First-principles data

orthorhombic Sc₄In₂AlN₇ [Imm2], neutral missing N atom (v_N) (site 4 of 7), 28-atom simulation cell, with respect to the elemental phases | DFT-HSE06 (remark: doubtful: it includes the strain energy of another functional's geometry) | E_form: 3.39 eV
orthorhombic CuGe₂P₃ [Imm2], neutral interstitial O (Oᵢ), 30-atom simulation cell, with respect to the elemental phases | DFT-PBEsol | E_form: -1.30 eV
monoclinic In₂Ga₂STe₅ [Cm], neutral Ga interstitial (Gaᵢ), 30-atom simulation cell, with respect to the elemental phases | DFT-PBEsol | E_form: 0.73 eV
MgHf2Pd9 [P4/mmm], neutral Pd-on-Hf antisite, 24-atom cell, from the pure elements | SCAN+rVV10 (remark: doubtful: it includes the strain energy of another functional's geometry) | E_form: 4.22 eV